Simulation summary

[PBEsol on r²SCAN+rVV10 geometries] substrate-free ZrO2 film with a thickness of 4 cation layers, cut parallel to the (100) plane of the polar Pca21 crystal, polar axis along c, 2 H2O adsorbed on each surface per 26 Å² cell (remark: the same calculation in r2SCAN+rVV10 missed its lab check): surface energy per unit area (mean of both faces, relative to the crystal and free H2O at 0 K) = -0.19 J/m^2, adsorption energy per H2O relative to the bare film (negative if favorable) = -1.581 eV
[optB88-vdW on rev-vdW-DF2 geometries] bare W(110), ordered monolayer of the carboxylic acid C12H24O3 (R-COOH → RCOO* + ½ H2, R = 11-hydroxyundecyl), 3.54 molecules per nm², 1 per cell (remark: this kind of calculation missed its lab check; such changes were mostly too negative; noisy by about 0.05 eV; a carboxylate has bent over, and binds through its carbon too): ΔΦ = -1.66 eV